Crystal	Symmetry	Case	Functional	Remark	Result
Sc2VAsO8	I-4	+2% uniaxial strain along [001], other dimensions held	r2SCAN	doubtful	hole effective mass (harmonic mean over directions) 2.634 m_0
Fe2Mn	C2/m	-	r2SCAN	-	net spin moment 0.0 μB/atom
orthorhombic BaO3Si	-	+1.2% isotropic strain within the (001) plane	SCAN0	-	computed E_gap 7.3 eV
hexagonal Ni7Pt	P-6m2	-	MS-B86bl	-	DOS within ~0.2 eV of E_F 1.209 states/eV per atom; electron spin polarization in an energy window around E_F -71.66 %; largest local magnetic moment (spin contribution) 0.797 Bohr magnetons